Computed values

DFT-r2SCAN run on orthorhombic BrO₄Y₃ [Cmcm, no. 63] finished: shear modulus = 39.7 GPa, Young's modulus = 107 GPa, Poisson ratio = 0.34, density = 4.93 g/cm³, hydrostatic bulk modulus = 112 GPa, universal anisotropy index = 2.1
DFT-r2SCAN run on Mg2ZnO3 [Cc] finished: shear modulus = 47.1 GPa, Young's modulus = 126 GPa, Poisson ratio = 0.34, density = 3.79 g/cm³, hydrostatic bulk modulus = 133 GPa, universal anisotropy index = 2.4
r²SCAN+rVV10 run on trigonal Bi₄S₇Sn [P3̄m1, no. 164] finished: shear modulus = 22.5 GPa, Young's modulus = 56.2 GPa, Poisson ratio = 0.25, density = 6.32 g/cm³, hydrostatic bulk modulus = 33.7 GPa, universal anisotropy index = 1.6
DFT-r2SCAN run on cubic Er₄Ga₁₂Ni [Im3̄m, no. 229] finished: shear modulus = 60.0 GPa, Young's modulus = 147 GPa, Poisson ratio = 0.23, density = 8.60 g/cm³, hydrostatic bulk modulus = 89.1 GPa, universal anisotropy index = 0.01
DFT-r2SCAN run on tetragonal BaNNbO₂ [P4mm, no. 99] finished: shear modulus = 66.1 GPa, Young's modulus = 164 GPa, Poisson ratio = 0.24, density = 6.26 g/cm³, hydrostatic bulk modulus = 75.5 GPa, universal anisotropy index = 3.1
DFT-r2SCAN run on orthorhombic CoPtRuV [Pmmm, no. 47] finished: shear modulus = 131 GPa, Young's modulus = 327 GPa, Poisson ratio = 0.25, density = 12.7 g/cm³, hydrostatic bulk modulus = 217 GPa, universal anisotropy index = 0.81
DFT-r2SCAN run on monoclinic Ni₃SeTe [P2₁/m, no. 11] finished: shear modulus = 39.5 GPa, Young's modulus = 103 GPa, Poisson ratio = 0.30, density = 7.96 g/cm³, hydrostatic bulk modulus = 84.7 GPa, universal anisotropy index = 0.07
DFT-r2SCAN run on orthorhombic LiNa₃O₇P₂ [C222₁, no. 20] finished: shear modulus = 28.7 GPa, Young's modulus = 73.1 GPa, Poisson ratio = 0.27, density = 2.72 g/cm³, hydrostatic bulk modulus = 53.1 GPa, universal anisotropy index = 0.50
DFT-r2SCAN run on trigonal Ba₃N₄O₉Si₆ [P3, no. 143] finished: shear modulus = 57.3 GPa, Young's modulus = 143 GPa, Poisson ratio = 0.25, density = 4.18 g/cm³, hydrostatic bulk modulus = 90.2 GPa, universal anisotropy index = 0.68
DFT-r2SCAN run on tetragonal Fe₃MnN₄ [I4̄2m, no. 121] finished: shear modulus = 52.8 GPa, Young's modulus = 143 GPa, Poisson ratio = 0.35, density = 5.32 g/cm³, hydrostatic bulk modulus = 159 GPa, universal anisotropy index = 0.65
DFT-r2SCAN run on CsErP4O12 [P21/c] finished: shear modulus = 42.2 GPa, Young's modulus = 105 GPa, Poisson ratio = 0.24, density = 4.24 g/cm³, hydrostatic bulk modulus = 65.5 GPa, universal anisotropy index = 0.52
DFT-r2SCAN run on rhombohedral AuBa₆Ru [R3̄, no. 148] finished: shear modulus = 7.3 GPa, Young's modulus = 18.5 GPa, Poisson ratio = 0.26, density = 4.69 g/cm³, hydrostatic bulk modulus = 12.6 GPa, universal anisotropy index = 0.79
r²SCAN+rVV10 run on tetragonal Bi₂InZn₂ [I4/mmm, no. 139] finished: shear modulus = 10.1 GPa, Young's modulus = 27.8 GPa, Poisson ratio = 0.37, density = 8.53 g/cm³, hydrostatic bulk modulus = 36.9 GPa, universal anisotropy index = 2.8
r²SCAN+rVV10 run on triclinic C₂₁H₂₈Cl₆O₃ [P1, no. 1] finished: shear modulus = 6.0 GPa, Young's modulus = 15.4 GPa, Poisson ratio = 0.29, density = 1.58 g/cm³, hydrostatic bulk modulus = 11.5 GPa, universal anisotropy index = 2.7
DFT-r2SCAN run on rhombohedral I₆K₂O₁₈Zr [R3̄, no. 148] finished: shear modulus = 21.4 GPa, Young's modulus = 50.8 GPa, Poisson ratio = 0.19, density = 4.65 g/cm³, hydrostatic bulk modulus = 26.8 GPa, universal anisotropy index = 0.76
DFT-r2SCAN run on Ti2VMo6 [C2/m] finished: shear modulus = 74.8 GPa, Young's modulus = 201 GPa, Poisson ratio = 0.35, density = 8.67 g/cm³, hydrostatic bulk modulus = 219 GPa, universal anisotropy index = 0.68